Formula; Space group; System; Theory; Largest spin moment on one atom [μB]
Zn2VSe4; I-4, No. 82; biaxial ε_∥ = +2.4%, (001) plane; HSE06 hybrid DFT; 1.210